Computed values

Task: estimate the r2SCAN+D4 result for cubic Sb in #225.
Answer: calculated bandgap 0.00 eV
In experiments on Sb (amorphous), the band gap is 0.1 eV.

Task: estimate the LDA result for B32 LiGa (at the lattice parameters of LiAl).
Answer: calculated bandgap 0.00 eV

Task: estimate the PBEsol result for cubic K₃GaF₆ in #225.
Answer: calculated bandgap 5.86 eV

Task: estimate the PBEsol result for cubic Na₆MnCl₈ in #225 (under uniaxial strain of +3% in the [110] direction, other dimensions fixed).
Answer: calculated bandgap 2.36 eV